DFT results

r2SCAN, for the best-conducting or the mean polarisation gives Cd₄BaNa₂ (#139) an energy of the first plasmon for the polarisation of highest conductivity or averaged over polarisations of 6.93 eV.
r2SCAN, for the best-conducting or the mean polarisation predicts that Sc5O6 (C2/m) has an energy of the first plasmon for the polarisation of highest conductivity or averaged over polarisations of 2.93 eV.